DFT results

PET-OMAD-S (machine-learned potential) run on Ga2CdSc3 in #123 finished: stiffness matrix element C44 = 68.23 GPa, Poisson's ratio (Hill) = 0.307, longitudinal acoustic velocity (polycrystalline average) = 4.677 km/s, aggregate shear-wave velocity V_S = 2.466 km/s, elastic Debye temperature θ_D = 307.1 K
r²SCAN run on AgAl7 in Pmmm finished: electron-phonon coupling constant λ = 0.478, electron mean free path λ (300 K) = 15.00 nm
rSCAN run on VHfB2 in #38 finished: density of states within about 0.2 eV of the Fermi energy = 0.408 states/eV per atom, average electron speed at the Fermi level = 4.130 10⁵ m/s
MACE-MPA-0 (machine-learned potential) run on CoTe in #194 (remark: without LO-TO splitting) finished: maximum zone-center phonon frequency (no LO-TO splitting) = 228 cm-1
CAM-B3LYP run on Cu2RbSc3O6 in #12 finished: photon energy at which the absorption coefficient reaches 10 μm⁻¹ = 7.958 eV, reflectance R at λ = 589 nm = 8.212 %, refractive index n (λ = 589 nm) = 1.803, extinction coefficient at 589 nm = 0.000, refractive index n (λ = 193 nm) = 2.062, extinction coefficient at 193 nm = 0.000
HSE run on Na3VH6 in R-3 finished: largest on-site spin moment = 1.398 Bohr magnetons
GGA-PBEsol run on SnHgCuLiS4 in #82 finished: formation energy per atom = -0.6 eV per atom
GGA-PBEsol run on InZr8 in #139 finished: mean atomic volume = 22 Å³ per atom
GGA-PBEsol run on PbGa2MgN4 in #121, lattice parameters set to MgGa2SnN4 values (remark: without LO-TO splitting) finished: maximum zone-center phonon frequency (no LO-TO splitting) = 630 cm-1
vdW-DF2 run on TlHSe in I4mm finished: formation energy per atom = -0.3 eV per atom
r2SCAN+D3(BJ) run on B2Cl3I3 in #174, pressure: 1 GPa (remark: without LO-TO splitting) finished: maximum zone-center phonon frequency (no LO-TO splitting) = 924 cm-1
RS-DDH run on Cd2Cs2SSe2 in #12 finished: calculated lowest direct bandgap = 2.878 eV
r2SCAN+rVV10 run on Al2Co3V in #123 finished: density of states within about 0.2 eV of the Fermi energy = 0.576 states/eV per atom, spin polarisation near the Fermi level = 77.47 %, largest on-site spin moment = 1.021 Bohr magnetons
GGA-PBEsol run on NbSiC2 in #160 finished: elastic Debye temperature θ_D = 578.8 K
GGA-PBEsol run on PdRh3Ca2 in #166 finished: stiffness matrix element C33 = 225.2 GPa, stiffness matrix element C44 = 60.31 GPa, Poisson's ratio (Hill) = 0.310, longitudinal acoustic velocity (polycrystalline average) = 5.188 km/s, aggregate shear-wave velocity V_S = 2.720 km/s, elastic Debye temperature θ_D = 349.2 K
B3PW91 run on CuLuO2 in #166, (10-10) plane strained biaxially by -1% finished: calculated band-gap energy = 4.3 eV
r²SCAN run on Pt5Ag in P4/mmm finished: mean atomic volume = 16 Å³ per atom
PET-OMat-S+D3(BJ) (machine-learned potential) run on HfAg2BaSeS3 in #1 finished: G_VRH = 10.97 GPa, E_VRH = 30.03 GPa, highest Γ-point phonon frequency of the simulation cell = 358.8 cm-1, energy relative to the composition-weighted average of BaAg2HfSe4 and BaAg2HfS4 in their I222 forms = 1.894 meV per atom, Poisson's ratio (Hill) = 0.369, longitudinal acoustic velocity (polycrystalline average) = 3.010 km/s
r²SCAN run on MoFe2Rh in I4/mmm (remark: doubtful) finished: longitudinal acoustic velocity (polycrystalline average) = 5.453 km/s, aggregate shear-wave velocity V_S = 2.564 km/s, elastic Debye temperature θ_D = 362.8 K
r²SCAN run on Ga2AlIn3Sb6 in #157 (remark: doubtful: the gap is so narrow that the bands may be crossed or inverted) finished: calculated band-gap energy = 0.1 eV
HSE run on CaFeOTe in P21/m, on the lattice of CaFeOSe finished: magnetization M = 0.0 μ_B/atom
SCAN+rVV10 run on L12 Ru3Nb, +1% uniaxial strain parallel to [001] finished: density of states within about 0.2 eV of the Fermi energy = 0.999 states/eV per atom, average electron speed at the Fermi level = 5.207 10⁵ m/s, E_strain = 1.350 meV per atom, uniaxial stress (tension positive) = 3.042 GPa
AM05 run on Ni2FeMn3 in #123 finished: magnetization M = 1.9 μ_B/atom
HSE06+D3(BJ) run on TaHf2Se4Te2 in #156, +0.5% uniaxial strain parallel to [1-100] finished: mean atomic volume = 24 Å³ per atom